DFT results

| compound | symmetry | case | method | result | measured |
|---|---|---|---|---|---|
| Cs₂OTe₂ | No. 9 | - | r2SCAN+rVV10 | volume 38.2 Å³/atom | - |
| iron(II) orthosilicate (Fe₂SiO₄) | No. 227 | temperature: 300 | Boltzmann equation in PET-OMat, on a structure that the potential relaxed and DFT didn't | share of the lattice thermal conductivity that is tunnelling between modes at 300 K by the Boltzmann equation in a learned potential 5.97 %; share of the heat-carrying phonons' scattering that is by four-phonon collisions at 300 K by the Boltzmann equation in a learned potential 6.0 %; free path beyond which half of the heat is carried at 300 K by the Boltzmann equation in a learned potential 33.4 nm; lattice thermal conductivity along a at 300 K by the Boltzmann equation in a learned potential 11.66 W/(m K); lattice thermal conductivity along b at 300 K by the Boltzmann equation in a learned potential 11.66 W/(m K); lattice thermal conductivity along c at 300 K by the Boltzmann equation in a learned potential 11.66 W/(m K) | Fe2SiO4 (fayalite, Pnma): thermal conductivity 3.16 W/(m K), thermal conductivity 3 W/(m K) (293 K) |
| OsGaAs | C2/m | - | r2SCAN+rVV10 | shear modulus 102 GPa; Young's modulus 256 GPa | - |
| Ba₂PbTiO₆ | No. 38 | - | r²SCAN | electrons' distance to the next band at their edge 2.61 eV; holes' least distance to the next band, among the states near their edge 0.00 eV; hole mass in the lightest direction 0.60 mₑ; hole mass in the heaviest direction 5.71 mₑ; distance from the holes' edge to the other spin's 0.00 eV; holes' distance to the next band at their edge 0.29 eV | - |
| In4TeSe2 | Pnnm | - | r2SCAN+rVV10 | formation energy -0.48 eV/atom | - |
| CuAu3Ga2Al2Te8 | P2 | - | HSE | calculated band gap 1.68 eV | - |
| Tb₂BeGe₂ | No. 127 | - | r²SCAN | formation energy -0.64 eV/atom | - |
| claudetite (arsenious oxide) | - | (010)-oriented surface | r2SCAN+rVV10 | surface energy 0.16 J/m2 | - |